{"formula": "Mn1 Ni4 Sc1", "sg": "F-43m", "xc": "MACE-MPA-0 (machine-learned potential)", "remark": "without LO-TO splitting", "highest zone-center phonon [cm-1]": 341}
{"formula": "Cu2 Sn1 Zr1", "sg": "P63/mmc", "xc": "WC", "density of states within about 0.2 eV of the Fermi level [states/eV per atom]": 0.252}
{"formula": "Pb1 S1 Se1 Sn1", "sg": "R3m", "xc": "B3PW91", "calculated band gap [eV]": 0.70}
{"formula": "Al2 B1 P3", "sg": "Immm", "xc": "HSE03", "density of states within about 0.2 eV of the Fermi level [states/eV per atom]": 0.301}
{"formula": "ordered In2S2Te0.5Se0.5", "sg": "Imm2", "xc": "HSE06", "remark": "doubtful: it includes the strain energy of another functional's geometry", "formation energy [eV/atom]": -0.61}
{"formula": "Ta4GaSi", "sg": "I422", "xc": "MS2", "remark": "doubtful: it includes the strain energy of another functional's geometry", "formation energy [eV/atom]": -0.36}
{"formula": "Au2 Nb1 V1", "sg": "P4/mmm", "case": "-1.5% (110) biaxial strain", "xc": "r2SCAN", "lattice constant a [Å]": 3.958, "lattice constant c [Å]": 4.120, "density [g/cm³]": 13.85, "mean distance to the nearest neighbour [Å]": 2.751, "shortest distance from V to its first shell of neighbours [Å]": 2.751, "longest distance from V to its first shell of neighbours [Å]": 2.856}
{"formula": "Mg3 N1 Tl1", "sg": "Pm-3m", "xc": "r2SCAN", "formation energy [eV/atom]": -0.43}
{"formula": "TaSi2 (tantalum disilicide)", "sg": "P4/nmm", "case": "with the lattice vectors of TaGe2", "xc": "HSE06", "calculated band gap [eV]": 0.00, "expt.": "unstrained TaSi2 (P6222): band gap 0 eV (a metal, no gap)"}
{"formula": "Hg1 Na2 S3 Si1 Te1", "sg": "Cm", "xc": "HSE06", "density [g/cm³]": 4.024, "mean distance to the nearest neighbour [Å]": 2.391, "lattice constant a [Å]": 8.083, "lattice constant b [Å]": 7.890, "lattice constant c [Å]": 7.035, "β of the conventional cell [°]": 113.5}
{"formula": "HgSnSe", "sg": "Cmme", "case": "+2% biaxial strain in the (001) plane", "xc": "LDA", "density of states within about 0.2 eV of the Fermi level [states/eV per atom]": 0.125, "mean in-plane stress, positive in tension [GPa]": 2.481}
{"formula": "Ge2InSbSe5", "sg": "R3m", "xc": "r²SCAN+rVV10", "remark": "doubtful: differences from other cells or methods may come from unequal k-meshes, smearings or other settings", "bulk modulus [GPa]": 35}
{"formula": "MoIr2", "sg": "Cmcm", "xc": "WC", "density of states within about 0.2 eV of the Fermi level [states/eV per atom]": 0.637}
{"formula": "ordered Cs0.5Rb0.5LiS", "sg": "P4mm", "xc": "PET-OMat-S (machine-learned potential)", "shear modulus (Hill average) [GPa]": 13.08, "Young's modulus (Hill average) [GPa]": 31.61, "elastic constant C11 [GPa]": 40.94, "elastic constant C12 [GPa]": 12.32, "elastic constant C13 [GPa]": 11.90, "elastic constant C33 [GPa]": 19.32}
{"formula": "ZnSiN2 (zinc silicon nitride)", "sg": "R3m", "xc": "SevenNet-l3i5+D3(BJ) (machine-learned potential)", "lowest optical phonon at the zone centre (negative if imaginary) [cm⁻¹]": 166.1}
{"formula": "As1 Li1 Ru1 Zr1", "sg": "F-43m", "case": "with the lattice vectors of LiZrRuSb", "xc": "MN12-SX", "calculated band gap [eV]": 0.71}
{"formula": "MgZn3Se2Te2", "sg": "P3m1", "case": "at 6 GPa", "xc": "HSE06", "calculated band gap [eV]": 1.93}
{"formula": "Au2 Ba1 S4 Sn1", "sg": "I222", "xc": "HSE06", "electron effective mass [m_e]": 0.38}
{"formula": "Al1 B3 N4", "sg": "P-4m2", "case": "+3% axial strain along [110] at fixed cross-section", "xc": "WC", "energy relative to the unstrained cell [meV/atom]": 10.57, "uniaxial stress, positive in tension [GPa]": 16.38}
{"formula": "Al2Se3 (dialuminum triselenide)", "sg": "Imm2", "xc": "HISS", "calculated band gap [eV]": 2.79, "expt.": "Al2Se3 (defect wurtzite, P63mc): band gap 3.1 eV (300 K)"}
{"formula": "SiS2 (silicon(IV) sulfide)", "sg": "Ibam", "case": "under an applied pressure of 6 GPa", "xc": "HSE06+D3(BJ)", "calculated smallest direct gap [eV]": 3.641}
{"formula": "ZrSe3 (zirconium triselenide)", "sg": "P21/m", "case": "+1% [010] uniaxial strain", "xc": "optPBE-vdW", "energy relative to the unstrained cell [meV/atom]": 0.833, "uniaxial stress, positive in tension [GPa]": 1.079}
{"formula": "SnSi4Ge2C", "sg": "Cm", "case": "-1.5% biaxial strain in the (001) plane", "xc": "HSE06", "calculated band gap [eV]": 0.00}
{"formula": "LiNbO2 (lithium niobite)", "sg": "P63/mmc", "case": "+2.4% (11-20) biaxial strain", "xc": "r2SCAN", "strain normal to the (11-20) plane [%]": -0.844}
{"formula": "A15 Nb3Ir", "case": "-0.5% (001) biaxial strain", "xc": "vdW-DF3-opt1", "calculated band gap [eV]": 0.00, "expt.": "unstrained Nb3Ir (A15, Pm-3n): band gap 0 eV (a metal, no gap)"}
{"formula": "ordered Sc3Si0.5Ge0.5C", "sg": "Fm-3m", "case": "+1.6% biaxial strain in (001), no Poisson relaxation", "xc": "PBEsol", "calculated band gap [eV]": 0.00}
{"formula": "ordered Al1.5Ga0.5NAs", "sg": "Amm2", "xc": "PBEsol", "calculated band gap [eV]": 0.00}
{"formula": "O6 Pd1 Y2 Zn1", "sg": "R-3", "xc": "PBEsol", "formation energy [eV/atom]": -2.22}
{"formula": "Fe1 La1 Mn1 Si2", "sg": "I-4m2", "xc": "optB86b-vdW", "density of states within about 0.2 eV of the Fermi level [states/eV per atom]": 0.561, "spin polarisation near the Fermi level [%]": 13.49, "largest spin moment on one atom [μB]": 2.832}
{"formula": "WMoRuCo", "sg": "Pmm2", "xc": "r2SCAN", "calculated band gap [eV]": 0.00}
{"formula": "cubic strontium nickelate", "xc": "TM", "remark": "doubtful", "spin polarisation near the Fermi level [%]": -41.15}
{"formula": "Rh1 Ti2", "sg": "I4/mmm", "xc": "r2SCAN", "elastic Debye temperature [K]": 474.7, "expt.": "Rh1 Ti2 (phase not stated): Debye temperature 478 K (calorimetric)"}